Calculated properties

Al7BN8 (Cm), interstitial Cl, an ordered alloy by DFT-r2SCAN (remark: the guest may have taken a host atom's site; this charge state isn't settled) → minimum Cl–Al interatomic distance in charge state +3 2.18 Å